First-principles data

Within hybrid DFT (HSE06), Mg2AgF5 in Cmcm is found to have a lattice constant a of 3.896 Å, a b lattice parameter of 10.31 Å, a lattice constant c of 10.10 Å, a calculated density of 4.114 g/cc and a mean nearest-neighbour distance of 2.040 Å.
Ta2Mo2S7Te in P3m1, no. 156 was studied in DFT (r2SCAN), where its computed VBM–CBM gap equals 0.00 eV.
Within HISS+SOC, Sr2Pt3ZnSb4 in P-4m2, no. 115 is found to have a computed VBM–CBM gap of 0.00 eV.
Within hybrid DFT (HSE06), YbPo in Fm-3m is found to have a computed VBM–CBM gap of 1.26 eV.
Cs3SF in Pm-3m, no. 221 was studied in WC, where its enthalpy of formation equals -1.62 eV/atom.
Within PET-OMAD-S (machine-learned potential), Nb3WCN2 in Imm2, no. 44 is found to have a bulk modulus B0 of 288 GPa.
MoIr3Pt4 in I4/mmm, no. 139 was studied in r2SCAN-L, where its optical reflectivity at a wavelength of 589 nm equals 73.57 %, its n at 589 nm equals 2.839, its k at 589 nm equals 5.313, its n at 193 nm equals 1.181 and its k at 193 nm equals 1.733.
Within DFT-PBEsol, NaFeH3 in P63/mmc, no. 194 (+−+− spin arrangement) is found to have a total magnetic moment per atom of 0.00 Bohr magnetons per atom.
Within PBEsol+DMFT, BaPbHfNbO6 in P4/nmm, no. 129 is found to have a computed VBM–CBM gap of 0.00 eV.
tritin tetraoxide (Sn3O4) in P21/c, no. 14 (biaxial ε∥ = +1.5%, (100) plane) was studied in r2SCAN+rVV10, where its V/N equals 16.5 Å3/atom.
Within DFT-PBEsol, Cu3AsTe4 in Pmn21, no. 31 (biaxial ε∥ = +0.75%, (001) plane) is found to have a computed VBM–CBM gap of 0.00 eV.
In4Al3PAs6 in R3m, no. 160 was studied in r2SCAN-L, where its effective mass of electrons equals 0.07 mₑ.